Simulation summary

C3N6Sm2 (C2/m, #12), (100) surface, N termination above C, from the bulk band edges
functional: r2SCAN
remark: 4f levels left out
electron affinity: 2.96 eV

B2H2In2K2O18P4 (P-1, #2), (120) surface, O termination above O and O, from the bulk band edges
functional: HSE06
electron affinity: 2.92 eV